Simulation summary

Crystal  Space group  Case  Theory  Calculated band gap [eV]
Cl3F  Cmc21  -  LDA  1.7
In3AlS6  Cm  -  LDA  0.5
Y3AlGeO8  Cm  -  optPBE-vdW  2.8
Sr2CuAgP2  P-6m2  -  SCAN  0.2
BeHgGeSe4  I-4  -  LDA  0.7
Ti3Mo2Si2C7  R3m  -1.5% biaxial strain in the (0001) plane  HSE06  0.0
La4Pt4Bi3Sb  Imm2  -  r2SCAN-L  0.0
CeNiAs  P63/mmc  -  HSE06  0.0
ZnHgPb2O6  R3  -  HSE12+SOC  0.9
LiLa2CuO2S2  P-4m2  biaxial ε∥ = +0.8%, (100) plane  GW (G0W0@HSE06)  3.5
LaYSbO2  I4mm  -  HSE06  0.0
Sc4Se3STe2  C2  biaxial ε∥ = -2%, (010) plane  HSE06  1.3
HfIr5Al4  P4/mmm  -  HISS  0.0
HfMoB4  Immm  -  HSE06  0.0
Ti3ReCo2  P4/mmm  -  HISS  0.0
Ca2Li3  P-3m1  -  r2SCAN+SOC  0.0